TPSS predicts that CsBaSb4 in Pm (remark: doubtful: it includes the strain energy of another functional's geometry) has an E_f of -0.55 eV per atom.